| Formula | Symmetry | System | Theory | E_surf [J/m2] |
|---|---|---|---|---|
| CaAuP | P6_3/mmc | (10-12) face | r2SCAN | 0.79 |
| HgBeTe2 | I-42d | (114) face | r2SCAN | 0.36 |